DFT results

At the DD-RSH-CAM level, Si on the Cd site in zinc blende CdS (F-43m, #216) (remark: this charge state isn't settled) shows a r_min(Si–S), charge state q = +2 of 2.17 Å and a Δr(Si) from the lattice site, q = +2 of 0.01 Å.
According to r2SCAN+rVV10, interstitial Si in 2H-MoS2 (P63/mmc) has a r_min(Si–S), charge state q = -2 of 1.94 Å.